Simulation summary

According to binary-encounter-Bethe (BEB) theory on G0W0 levels//ωB97X-D3(BJ), gaseous GeMeCl (name: chloro(methyl)germanium) (remark: not checked against measurements) has a position of the maximum in the electron ionisation cross-section of 62 eV.
According to binary-encounter-Bethe (BEB) theory on G0W0 levels//ωB97X-D3(BJ), gaseous In(OH)(Me-amd)2 (name: bis(N,N'-dimethylacetamidinato)(hydroxo)indium) (remark: not checked against measurements) has a position of the maximum in the electron ionisation cross-section of 76 eV.
According to binary-encounter-Bethe (BEB) theory on G0W0 levels//ωB97X-D3(BJ), gaseous GaCl(OMe) (name: chloro(methoxo)gallium) (remark: not checked against measurements) has a position of the maximum in the electron ionisation cross-section of 77 eV.